DFT results

Al4SiO8 in C2/m
functional: r2SCAN
density: 3.55 g/cm³
energy above competing phases: 61 meV/atom
cohesive energy: 6.40 eV/atom
experiment: Al4SiO8 (mullite, orthorhombic, Pbam): density = 3.124 g/cm³ (298 K)

Zr2Mn4P3 in P-62m
functional: r2SCAN
density: 6.56 g/cm³
energy above competing phases: 26 meV/atom
cohesive energy: 4.73 eV/atom
states at Fermi level: 0.44 per eV per atom

La3Ta2N6 in I4/mmm
functional: r2SCAN
density: 8.57 g/cm³
energy above competing phases: -150 meV/atom
cohesive energy: 6.77 eV/atom
states at Fermi level: 0.16 per eV per atom

BaRhSn in Pnma
functional: r2SCAN
density: 7.71 g/cm³
energy above competing phases: 98 meV/atom
cohesive energy: 4.13 eV/atom
states at Fermi level: 0.70 per eV per atom

GaAl2N3 in Cmc2_1
functional: r2SCAN
density: 4.28 g/cm³
energy above competing phases: 2 meV/atom
cohesive energy: 5.37 eV/atom

Mn2Pd3Sn in C2/m
functional: r2SCAN
density: 9.56 g/cm³
energy above competing phases: 25 meV/atom
cohesive energy: 4.18 eV/atom
states at Fermi level: 0.31 per eV per atom

ScNi2Si2 in I4/mmm
functional: r2SCAN
density: 5.29 g/cm³
cohesive energy: 5.34 eV/atom
states at Fermi level: 0.676 per eV per atom

VCr2C2 in Cmc2_1
functional: r2SCAN
density: 6.43 g/cm³
energy above competing phases: 64 meV/atom
cohesive energy: 5.56 eV/atom
states at Fermi level: 0.69 per eV per atom